Calculated properties

compound; symmetry; system; method; remark; result
a 5-layer stack of MoS2 in AbA BaB AcA CaC AcA stacking; -; sites lettered from the bottom, anions in capitals; r2SCAN+rVV10; not checked against measurements; "difference in mean electrostatic potential at the atomic sites (layer 2 minus layer 1, counted from the bottom) 7.7 mV; number of electrons transferred per unit area from layer 1 to layer 2 above it -0.10 ×10¹² cm⁻²; difference in mean electrostatic potential at the atomic sites (layer 3 minus layer 2, counted from the bottom) -55.8 mV; number of electrons transferred per unit area from layer 2 to layer 3 above it 1.78 ×10¹² cm⁻²; difference in mean electrostatic potential at the atomic sites (layer 4 minus layer 3, counted from the bottom) -1.4 mV; number of electrons transferred per unit area from layer 3 to layer 4 above it -0.02 ×10¹² cm⁻²"
alpha-quartz SiO2; P3221, #154; defect pair of a phosphorus-for-silicon substitution and interstitial hydrogen, charge 0; r2SCAN; such values missed their lab check; "O 1s EB(defective) − EB(pristine) in the initial-state picture for an atom 1.7 Å from the defect centre 0.19 eV; initial-state O 1s core-level binding-energy shift relative to the perfect crystal, averaged over 2 atoms 1.8 Å from the defect center 0.34 eV; O 1s EB(defective) − EB(pristine) in the initial-state picture for an atom 2.4 Å from the defect centre -0.37 eV; initial-state Si 2p core-level binding-energy shift relative to the perfect crystal, averaged over 2 atoms 2.7 Å from the defect center 0.11 eV; O 1s EB(defective) − EB(pristine) in the initial-state picture for an atom 2.7 Å from the defect centre 0.11 eV; O 1s EB(defective) − EB(pristine) in the initial-state picture for an atom 2.8 Å from the defect centre 0.06 eV"